{"compound": "gas-phase abstraction from SnCl4 by SiH3 to form SnCl3 and SiH3Cl", "method": "ωB97X-D3(BJ)", "entropy of the doublet transition state relative to the separated reactants at 298 K and 1 bar [J/(mol K)]": -134.6, "zero-point energy of the doublet transition state relative to the separated reactants [kJ/mol]": 8.7}
{"compound": "the gas-phase abstraction Al(C2H5)3 + CH3 → Al(C2H4)(C2H5)2 + CH4", "method": "ωB97X-D3(BJ)", "entropy of the doublet transition state relative to the separated reactants at 298 K and 1 bar [J/(mol K)]": -141.9, "zero-point energy of the doublet transition state relative to the separated reactants [kJ/mol]": -0.6}
{"compound": "the gas-phase ligand exchange MoF6 + SiH2Cl2 → MoClF5 + SiH2ClF", "method": "ωB97X-D3(BJ)", "singlet TS entropy relative to isolated reactants (T = 298 K, p = 1 bar) [J/(mol K)]": -172.2, "ZPE(TS) − ΣZPE(isolated reactants) for the singlet path [kJ/mol]": 6.4}
{"compound": "the gas-phase ligand exchange TaI5 + Si2H6 → TaHI4 + SiH3SiH2I", "method": "ωB97X-D3(BJ)", "singlet TS entropy relative to isolated reactants (T = 298 K, p = 1 bar) [J/(mol K)]": -167.0, "ZPE(TS) − ΣZPE(isolated reactants) for the singlet path [kJ/mol]": 4.3}
{"compound": "gas-phase protolysis Ru(EtCp)2 + CH3OH → Ru(CH3O)(EtCp) + EtCpH", "system": "EtCpH: 1-ethylcyclopentadiene", "method": "ωB97X-D3(BJ)", "singlet TS entropy relative to isolated reactants (T = 298 K, p = 1 bar) [J/(mol K)]": -161.5, "ZPE(TS) − ΣZPE(isolated reactants) for the singlet path [kJ/mol]": -10.1}
{"compound": "the gas-phase addition MoO2(acac)2 + H2 → Mo(acac)2(OH)2", "system": "acac: acetylacetonate", "method": "ωB97X-D3(BJ)", "singlet TS entropy relative to isolated reactants (T = 298 K, p = 1 bar) [J/(mol K)]": -131.7, "ZPE(TS) − ΣZPE(isolated reactants) for the singlet path [kJ/mol]": 9.8}
{"compound": "the gas-phase protolysis MoH2Cp2 + HI → MoH2CpI + CpH", "method": "ωB97X-D3(BJ)", "singlet TS entropy relative to isolated reactants (T = 298 K, p = 1 bar) [J/(mol K)]": -140.7, "ZPE(TS) − ΣZPE(isolated reactants) for the singlet path [kJ/mol]": 15.0}
{"compound": "Al(N(CH3)2)2(SiH3) + HN(CH3)2 product channel of the gas-phase Al(N(CH3)2)3 + SiH4 reaction", "method": "ωB97X-D3(BJ)", "singlet TS entropy relative to isolated reactants (T = 298 K, p = 1 bar) [J/(mol K)]": -124.0, "ZPE(TS) − ΣZPE(isolated reactants) for the singlet path [kJ/mol]": -1.3}
{"compound": "gas-phase ligand exchange Ru(CH3)Cp(CO)2 + BH3 → RuHCp(CO)2 + BH2CH3", "method": "ωB97X-D3(BJ)", "singlet TS entropy relative to isolated reactants (T = 298 K, p = 1 bar) [J/(mol K)]": -148.2, "ZPE(TS) − ΣZPE(isolated reactants) for the singlet path [kJ/mol]": 10.3}
{"compound": "the gas-phase reaction RuO4 + SiH(OSiH3)3 → RuO2(OSi(OSiH3)3)(OH)", "system": "second reactant: a molecular model of a hydride; surface modeled: silica", "method": "ωB97X-D3(BJ)", "singlet TS entropy relative to isolated reactants (T = 298 K, p = 1 bar) [J/(mol K)]": -152.6, "ZPE(TS) − ΣZPE(isolated reactants) for the singlet path [kJ/mol]": -3.0}
{"compound": "vapor-phase conversion of PtCl2(CO)2 and SiH(CH3)3 into PtHCl(CO)2 and SiCl(CH3)3 by exchange of ligands", "method": "ωB97X-D3(BJ)", "singlet TS entropy relative to isolated reactants (T = 298 K, p = 1 bar) [J/(mol K)]": -163.0, "ZPE(TS) − ΣZPE(isolated reactants) for the singlet path [kJ/mol]": 2.9}
{"compound": "the gas-phase reaction HfI4 + Si(OCH3)(OSiH3)3 → Hf(OSi(OSiH3)3)I3 + CH3I", "system": "second reactant: a molecular model of a methoxy group; surface modeled: silica", "method": "ωB97X-D3(BJ)", "remark": "another of the model's groups binds in the highest saddle, which may lie too low", "singlet TS entropy relative to isolated reactants (T = 298 K, p = 1 bar) [J/(mol K)]": -230.0, "ZPE(TS) − ΣZPE(isolated reactants) for the singlet path [kJ/mol]": -2.7}